At the r2SCAN+rVV10 level, the reaction Si3H8(g) + H* → SiH3* + Si2H6(g) (exchange with a surface group; the molecule's Si atom gives one of its own H atoms to the leaving group, and takes the surface's) at a surface Si atom on H-terminated Si(001)-(2×1) under +3.0% biaxial strain (2.51 nm² supercell) (remark: not checked against measurements) shows an adsorption energy before reaction (negative if bound) of -0.45 eV, a reaction energy (from the separated reactants to the separated products) of -0.23 eV, a reaction energy (from the separated reactants to the adsorbed products, before desorption) of -0.48 eV and a desorption energy of the gaseous product of 0.25 eV.

At the r2SCAN+rVV10 level, the reaction N-H* + HfCp(NMe2)3 → N-Hf(NMe2)3* + CpH (first ligand exchange) on β-Si3N4(0001) surface with 6.0 NH2/nm² and 6.0 NH/nm² (1.50 nm² supercell) (remark: not checked against measurements) shows an adsorption energy before reaction (negative if bound) of -0.80 eV, a reaction energy (from the separated reactants to the separated products) of 0.42 eV, a reaction energy (from the separated reactants to the separated products, at the best site found) of 0.24 eV, a reaction energy (from the separated reactants to the adsorbed products, before desorption) of 0.01 eV and a desorption energy of the gaseous product of 0.41 eV.

At the RPBE//r2SCAN+rVV10 level, the reaction SiH4(g) → SiH3* + H* (dissociative adsorption) at two neighbouring rebonded atoms at a step's foot (bare Ge and bare Ge) on otherwise H-covered Si(001)-2×1 with rebonded SB steps (4.73 nm² cell) (remark: not checked against measurements) shows an adsorption energy before reaction (negative if bound) of 0.02 eV and a reaction energy (from the separated reactants to the product) of -1.47 eV.

At the HSE06-D3(BJ)//r2SCAN+rVV10 with a CCSD(T) cluster correction level, the etch step (*O)2(*S)SiF + HCl(g) → (*O)2SiClF + *SH (HCl breaking the Si-S back bond; S in place of one of the site's O neighbours) on SiO2(101) surface in the α-cristobalite phase with a silanol number of 4.9 OH/nm² (single silanols) (cell area 1.63 nm²) (remark: not checked against measurements) shows an adsorption energy before reaction (negative if bound) of -0.29 eV and a reaction energy (from the separated reactants to the product) of 0.67 eV.

At the HSE06-D3(BJ)//r2SCAN+rVV10 level, the reaction O-H* + GaMe3 → O-GaMe2* + CH4 (first ligand exchange) on hydroxylated monoclinic HfO2(001), with 7.6 bridging OH per nm² (cell area 1.06 nm²) (remark: not checked against measurements) shows an adsorption energy before reaction (negative if bound) of -1.25 eV, a reaction energy (from the separated reactants to the separated products) of -1.29 eV, a reaction energy (from the separated reactants to the separated products, at the best site found) of -2.14 eV, a reaction energy (from the separated reactants to the adsorbed products, before desorption) of -1.49 eV and a desorption energy of the gaseous product of 0.21 eV.

According to ωB97M-V//r2SCAN+rVV10 with a CCSD(T) cluster correction, the reaction SiH4(g) + H* → SiH3* + H2(g) (exchange with a surface group; the molecule's Si atom gives one of its own H atoms to the leaving group, and takes the surface's) at a surface Si atom at a step's edge on H-covered 4H-SiC(000-1) with bilayer steps (2.62 nm² cell) (remark: not checked against measurements) has an adsorption energy before reaction (negative if bound) of -0.25 eV, a reaction energy (from the separated reactants to the separated products) of 0.22 eV, a reaction energy (from the separated reactants to the adsorbed products, before desorption) of 0.19 eV and a desorption energy of the gaseous product of 0.03 eV.